Calculated properties

According to DFT (r2SCAN), an O atom (bonded to 1 In and 2 Zn; 3.41 Å from the defect) at an O vacancy holding one H (charge -1; as H on metal; the missing O was bonded to 1 In, 1 Ga and 2 Zn; nearest metals Ga at 1.9 Å, Zn at 2.4 Å, Zn at 2.5 Å, In at 2.9 Å and Ga at 3.4 Å) in amorphous InGaZnO4 (cooled at 270 K/ps) (remark: such values missed their lab check; a learned potential made the glass; it may ionize in a larger cell; metals trap two of the electrons, and in HSE06 such forms are almost never as stable as charge +1) has an electric quadrupole coupling constant C_Q of the O-17 nucleus of 4.66 MHz and a quadrupole asymmetry parameter η of 0.56.